KIO3 [R3] by r²SCAN -> ρ 4.00 g/cm3, ΔE vs. competing phases -95 meV per atom, cohesive energy E$_c$ 3.12 eV per atom; vs experiment: KIO3 (P1): density = 3.9 g/cm³ (293 to 298 K)
CaB3C2N [Amm2] by HSE06 -> computed smallest direct band-gap energy E$_g$,dir 1.53 eV, ρ 2.30 g/cm3, ΔE vs. competing phases 22 meV per atom
IMo$_4$S$_8$ [P2/m, No. 10] by r²SCAN+rVV10 -> majority-minus-minority spin polarisation of the current 0.0 %, RMS Fermi velocity v$_F$,rms 6.00 10⁵ m/s, smallest principal value of the plasma frequency tensor 0.93 eV, ρλ 78.9 10⁻¹⁶ Ω m², ρλ figure of merit along the optimum axis 39.1 10⁻¹⁶ Ω m², ρλ figure of merit along the least favorable axis 193.0 10⁻¹⁶ Ω m²
ScSeTeY [R3m, No. 160] by isotropic Eliashberg theory in PBEsol -> superconducting critical temperature T$_c$ from the isotropic Eliashberg equations 0.1 K
Ga3BO6 [Cm] by r²SCAN -> splitting between the top two valence bands at the VBM 0.14 eV, smallest vertical gap to the next band up among states near the conduction band edge 2.43 eV, minimum splitting between the top two valence bands near the VBM 0.03 eV, magnitude of the exchange splitting of the conduction band edge 0.00 eV, depth of the highest opposite-spin valence state below the valence band maximum 0.00 eV
Br$_{14}$Ca$_5$Ge$_5$H$_2$ [P3m1, No. 156] by vdW-DF-cx -> formation energy from the elements -1.30 eV per atom
sodium silver antimonide NaAgSb [F$\bar{4}$3m, No. 216] by r²SCAN -> formation energy from the elements -0.20 eV per atom
CaTa2O6 [P-3] by r²SCAN -> ΔE vs. competing phases 46 meV per atom
LiMg2In [Fm-3m] by PBE -> ρ 3.35 g/cm3, ΔE vs. competing phases 8 meV per atom, cohesive energy E$_c$ 1.88 eV per atom, electronic density of states at the Fermi level N(E$_F$) 0.32 per eV per atom
LiBa4Au2 [P3m1] by r²SCAN -> computed E$_g$ 0.00 eV
ordered Cs$_{0.5}$Rb$_{0.5}$Sn$_2$ [F$\bar{4}$3m, No. 216] by r²SCAN -> integrated solar absorptance A$_{sol}$ of an optically flat surface 18 %, plasmonic FOM (−Re ε/Im ε) at 555 nm 2.15, reflectivity at 555 nm 78 %, visible light transmission (VLT) at 10 nm film thickness 51 %, polarization contrast in reflectance at 555 nm 0 points, intermediate-to-maximum principal plasma frequency ratio 1
In$_2$PoSe$_2$ [R3m, No. 160] by r²SCAN+rVV10 -> formation energy from the elements -0.45 eV per atom
LaAgH3 [Pm-3m] by BEEF-vdW -> mean atomic volume 12.6 Å^3/atom
Cs$_2$NaO$_4$P [P2$_1$/m, No. 11], temperature: 300 by Boltzmann equation in r²SCAN -> directionally averaged lattice contribution to the thermal conductivity at room temperature (DFT, r2SCAN) 1.01 W m-1 K-1
rubidium tin oxide Rb$_2$Sn$_2$O$_3$ [R$\bar{3}$m, No. 166] by r²SCAN -> electron DOS mass 0.79 m₀, minimum directional electron effective mass 0.42 m₀, heaviest principal electron mass 0.62 m₀, vertical energy gap from the conduction band edge to the next band up 0.00 eV, DOS effective mass m$_d$* for holes 0.26 m₀, hole effective mass in the lightest direction 0.24 m₀
Mg$_6$N$_2$PSb [P4/mmm, No. 123] by a calculation of effective masses (r²SCAN on HSE06's structure, without spin-orbit coupling) -> hole effective mass in the lightest direction 0.32 m₀, maximum eigenvalue of the hole effective-mass tensor 1.27 m₀, splitting between the top two valence bands at the VBM 0.00 eV, smallest vertical gap to the next band up among states near the conduction band edge 0.01 eV, minimum splitting between the top two valence bands near the VBM 0.00 eV, larger of the average electron and hole effective masses in r2SCAN 0.42 m₀
K$_3$Li$_2$Bi$_4$ intermetallic [I4/mmm, No. 139] by r²SCAN+rVV10 -> ρ 6.13 g/cm3, ΔE vs. competing phases 32 meV per atom, cohesive energy E$_c$ 2.27 eV per atom, electronic density of states at the Fermi level N(E$_F$) 0.29 per eV per atom
F$_4$LiOTa [P4/n, No. 85] by G0W0 from r²SCAN -> G0W0-corrected r2SCAN minimum direct band gap 8.13 eV, energy difference between the lowest direct and fundamental quasiparticle gaps (G₀W₀, r²SCAN starting point) 0.00 eV
Zn2In(BO3)I2 [R3] by r²SCAN -> mean atomic volume 25.4 Å^3/atom
Hg2GeTe4 [I-4] by r²SCAN+rVV10 -> formation energy from the elements -0.13 eV per atom
cesium thorium oxide Cs$_4$ThO$_4$ [C2/m, No. 12] by r²SCAN -> formation energy from the elements -2.02 eV per atom
NiAl3Ge [R-3m] by r²SCAN, for the best-conducting or the mean polarisation -> first plasmon energy E$_p$ (best-conducting or mean polarisation) 16.45 eV
BaSrCd4 [Imm2] by r²SCAN, for the best-conducting or the mean polarisation -> first plasmon energy E$_p$ (best-conducting or mean polarisation) 7.93 eV
RbBeF3 [Pm-3m] by HSE06 -> mean atomic volume 11.1 Å^3/atom
mercury tin fluoride Hg$_3$SnF$_6$ [P$\bar{1}$, No. 2] by r²SCAN+rVV10 -> computed Kane parameter E$_p$ for the transition across the lowest direct bandgap 2.18 eV
AuCsI$_4$O$_{12}$ [P1, No. 1], wavelength: 1064 by at 1064 nm, r²SCAN carried to HSE06's gap by Miller's rule -> maximum phase-matched effective nonlinear coefficient at 1064 nm 5.67 pm/V, phase-matched figure of merit d_eff²/n³ at 1064 nm 4.53 pm²/V², Kurtz–Perry effective NLO coefficient d$_{KP}$ at a fundamental wavelength of 1064 nm 8.69 pm/V, max. d$_{SHG}$ (all polarizations parallel, λ = 1064 nm) 15.52 pm/V
AsIMg$_2$ [P3m1, No. 156] by HSE06 -> computed smallest direct band-gap energy E$_g$,dir 2.47 eV
NiAs-type vanadium monophosphide by r²SCAN -> integrated solar absorptance A$_{sol}$ of an optically flat surface 47 %, plasmonic FOM (−Re ε/Im ε) at 633 nm 0.00, reflectivity at 633 nm 51 %, visible light transmission (VLT) at 10 nm film thickness 28 %, polarization contrast in reflectance at 633 nm 10 points, mean interband contribution to Im ε between 800 and 2500 nm 33.1
Li2HgZn [F-43m] by r²SCAN+rVV10 -> lowest plasma energy E$_p$ over electric-field directions 7.79 eV, integrated solar absorptance A$_{sol}$ of an optically flat surface 16 %, plasmonic FOM (−Re ε/Im ε) at 555 nm 4.22, reflectivity at 555 nm 88 %, visible light transmission (VLT) at 10 nm film thickness 55 %, polarization contrast in reflectance at 555 nm 0 points
CrHS$_2$ [R3m, No. 160] by r²SCAN+rVV10 -> site magnetic moment (max.) 2.73 Bohr magnetons, saturation magnetic polarisation J$_s$ 0.00 T, energy advantage of parallel spin alignment over the best alternative arrangement -4 meV per magnetic atom
magnesium aluminum boride MgAl$_2$B$_6$ [P6/mmm, No. 191] by anisotropic Eliashberg theory in r²SCAN -> anisotropic Migdal–Eliashberg critical temperature T$_c$ calculated with r²SCAN 0.0 K
PdBe3 [Pm-3n] by r²SCAN -> computed E$_g$ 0.00 eV